DFT results

r2SCAN gives an O atom (neighbours Ga at 1.89 Å (which has 4 O), Zn at 2.07 Å (5 O), In at 2.18 Å (5 O), In at 2.34 Å (6 O); H at 2.25 Å; 2.25 Å from the defect) at interstitial H (charge 0; as H on metal; nearest metals Zn at 1.8 Å, In at 2.4 Å, Zn at 2.5 Å, In at 2.9 Å and Ga at 3.2 Å) in a-InGaZnO₄ at a low density of 5.53 g/cm³ (remark: a learned potential made the glass; this form is never the stable one in HSE06) a s-projected atomic spin population (PAW sphere) of 0.006 electrons and a p-orbital spin population in the atom's PAW sphere of 0.066 electrons.